Calculated properties

DFT-PBEsol run on CuNbS3 (space group R3c) (remark: without LO-TO splitting) finished: maximum zone-center phonon frequency (no LO-TO splitting) = 439 cm⁻¹